Within r2SCAN ΔSCF, a Zn atom (neighbours O at 1.97, 1.98, 2.11 and 2.31 Å; H at 1.74 Å; nearest metal Ga at 2.78 Å; 1.74 Å from the defect) at an O vacancy holding one H (charge +1; as H on metal; the missing O was bonded to 1 In and 2 Zn; nearest metals Zn at 1.8 Å, In at 2.2 Å, Zn at 2.9 Å, Ga at 3.1 Å and Ga at 3.2 Å) in a-InGaZnO$_{4}$ at a low density of 5.24 g/cm³ (remark: not checked against measurements; a learned potential made the glass; without the cell's charged background, about 0.2 eV higher per unit of positive charge) is found to have a Zn 2p BE shift vs. mean Zn BE of the defect-free film of 0.29 eV.